DFT results

LiHfAl6 in P4/mmm
functional: r2SCAN
interband ε2 (0.5 eV): 29
interband ε2 (0.75 eV): 31
interband ε2 (1 eV): 32
interband ε2 (1.25 eV): 33
interband ε2 (1.5 eV): 34
interband ε2 (2 eV): 34

Li₂CdGe in Fm3̄m, #225
functional: r2SCAN
interband ε2 (0.5 eV): 29
interband ε2 (0.75 eV): 6.7
interband ε2 (1 eV): 3.3
interband ε2 (1.25 eV): 3.3
interband ε2 (1.5 eV): 12
interband ε2 (2 eV): 51

Ca2LaIr2 in Immm
functional: r2SCAN
interband ε2 (0.5 eV): 31
interband ε2 (0.75 eV): 15
interband ε2 (1 eV): 29
interband ε2 (1.25 eV): 25
interband ε2 (1.5 eV): 17
interband ε2 (2 eV): 18

half-Heusler ZrCoSn
functional: r2SCAN
interband ε2 (3 eV): 17
interband ε2 (5 eV): 12

Rh2InSi in Pmmn
functional: r2SCAN
interband ε2 (0.5 eV): 47
interband ε2 (0.75 eV): 47
interband ε2 (1 eV): 30
interband ε2 (1.25 eV): 23
interband ε2 (1.5 eV): 17
interband ε2 (2 eV): 14

Ti₂Pd₃ in Cmcm, #63
functional: r2SCAN
interband ε2 (3 eV): 18
interband ε2 (5 eV): 9.6

Y₂Sb₂O in C2/m, #12
functional: r²SCAN+rVV10
interband ε2 (3 eV): 11
interband ε2 (5 eV): 8.3

non-modulated tetragonal Ni₂FeGa
functional: r2SCAN
interband ε2 (0.5 eV): 23
interband ε2 (0.75 eV): 17
interband ε2 (1 eV): 11
interband ε2 (1.25 eV): 9.9
interband ε2 (1.5 eV): 11
interband ε2 (2 eV): 22